Simulation summary

PBEsol+DMFT gives Au substituting for Ni in HfCoNi4 [F-43m] (1 in 16) a largest persistent d-electron local moment in the paramagnet of 1.586 μB and a largest equal-time local magnetic moment of any d shell of 1.837 μB. HISS gives the (11-20) surface of IrCo2NiGa4 [R-3m] (4.1 Å film) (remark: doubtful) a spin polarization near E_F of 13.48 %. PBEsol predicts that a Zn₃STe₂(100) slab [Imm2] (film 12.4 angstroms in thickness) has an electron affinity χ of 3.6 eV. r²SCAN gives a (101) slab of GdCo₂B₂ (film thickness ~10 Å) (remark: doubtful) an electron work function of 4.9 eV. PET-OMat-S (machine-learned potential) predicts that Mo₂W₂PdPt₇ [Pmm2] has a bulk modulus of 264 GPa. PBEsol gives SrRhBi [P2₁/m] a DOS within ~0.2 eV of E_F of 0.530 states/eV per atom. optB88-vdW gives neutral niobium on the titanium site (NbTi) in Ti₃Nb₃Ge₂Si [P31m] (supercell of 27 atoms) a DOS within ~0.4 eV of E_F of 0.821 states/eV per atom. r2SCAN+D3(BJ) predicts that a SrSnF₆(001) slab [Fm-3m] (film 13.1 angstroms in thickness) has an ionization energy of 9.4 eV. rSCAN predicts that an Al₃AsSb₂(10-10) slab [P6₃mc] (film 11.0 angstroms in thickness) has an electron affinity χ of 4.0 eV. r²SCAN gives germanium at the silicon position (GeSi) in Mn₃Co₄Si [I4/mmm] (site fraction 1/4) a ΔE_sub of 0.9 eV. HSE06 predicts that a neutral H interstitial in BaRuSbO6 [P312] (27-atom cell) has a calculated electronic gap between occupied and empty levels of 1.067 eV, a M_tot per cell of 8 μB and a largest local spin magnetic moment μ_spin of 2.132 μB. r2SCAN+D3(BJ) gives a neutral vacant molybdenum site (VMo) (site 3 of 4) in ordered MoS₁.₇₅Te₀.₂₅ [P3m1] (36-atom cell, chemical potentials of the pure elements) a ΔE_f of 6.5 eV. r²SCAN predicts that In₃Ga₂AlN₆ [P2] has an a-axis length of 4.767 Å, a cell parameter along the b axis of 4.734 Å and a c of 7.395 Å. HSE06 predicts that a neutral vacant silicon site (VSi) in NbSi [P2₁3] (in the silicon-rich limit, using a cell of 32 atoms) (remark: doubtful: it includes the strain energy of another functional's geometry) has a ΔE_f of 3.4 eV. r2SCAN+D4 predicts that a neutral vacant tellurium site (VTe) (site 6 of 8) in ordered Cd₀.₃₇₅Hg₀.₅Zn₀.₁₂₅Te [Pm] (32-atom cell, chemical potentials of the pure elements) has a ΔE_f of 1.9 eV. PBEsol gives Cu4ZnCdO8 [F-43m] a net spin moment of 0.5 μB/atom. BEEF-vdW predicts that tin at the thallium position (SnTl) (10-fold site) in Sr₅Tl₃ [Fmmm] (site fraction 1/12) has a DOS within ~0.4 eV of E_F of 1.077 states/eV per atom. r²SCAN predicts that the (11-20) surface of Sc4InAl [P-6m2] (9.8 Å film) has an average nearest-neighbor distance ⟨d_NN⟩ of 2.941 Å, a separation of the film's two opposite outermost atomic planes of 7.849 Å and a minimum nearest-neighbour distance of 2.836 Å. HSE06 gives an Y₃Ag₂Si₄(010) slab [C2/m] (film 8.4 angstroms in thickness) an electron work function of 3.5 eV. MS-PBEl gives an ordered Sc₀.₆Ga₀.₄N(010) slab [Immm] (film 8.9 angstroms in thickness) a calculated min. direct gap of 1.230 eV. LDA predicts that the (100) surface of SnGeTe2 [Fdd2] (15.1 Å film) (remark: doubtful: it includes the strain energy of another functional's geometry) has a surface energy γ of 0.5 J m⁻². HSE06 gives a BaPdZnAl(11-20) slab [R3m] (film 6.5 angstroms in thickness) an electron work function of 2.3 eV. HSE06 predicts that a La₃Pd₂Si₂N₃(100) slab [I4/mmm] (film 7.7 angstroms in thickness) has a calculated band gap E_g of 0.0 eV. r2SCAN+rVV10 gives neutral ruthenium on the lanthanum site (RuLa) in La₂Ru₃Ni [R-3m] (supercell of 24 atoms) a DOS within ~0.4 eV of E_F of 1.013 states/eV per atom. PBEsol predicts that a neutral vacant carbon site (VC) (next to 6 Hf) in Hf₄MoC₃N₂ [R-3m] (30-atom cell, chemical potentials of the pure elements) has a ΔE_f of 2.1 eV. PBEsol predicts that a lanthanum yttrium oxide(10-11) slab [P6/mmm] (film 16.2 angstroms in thickness) has an electron affinity χ of 1.9 eV. PET-OMat-S (machine-learned potential) gives an ordered YP₀.₈Sb₀.₂(11-20) slab [R-3m] (film 6.0 angstroms in thickness) a surface energy γ of 1.4 J m⁻². MACE-MPA-0 (machine-learned potential) gives a Na₆OTe₂(10-10) slab [P-3m1] (film 17.6 angstroms in thickness) a surface energy γ of 0.4 J m⁻². vdW-DF3-opt2 gives Ni₄CuSe₈ [F-43m] a calculated band gap E_g of 0.0 eV. r²SCAN predicts that SrZn₂GeSi [I4mm] has an average volume per atom of 20 Å³/atom. r²SCAN predicts that neutral platinum on the thorium site (PtTh) in ThPtIn [P-62m] (supercell of 27 atoms) has a DOS within ~0.4 eV of E_F of 0.528 states/eV per atom. LDA predicts that germanium at the arsenic position (GeAs) in La₅In₂As [I4/mcm] (site fraction 1/4) has a DOS within ~0.4 eV of E_F of 0.978 states/eV per atom.